Task: estimate the r2SCAN result for NbS (niobium(II) sulfide) (P6̄m2).
Answer: theoretical band gap 0.00 eV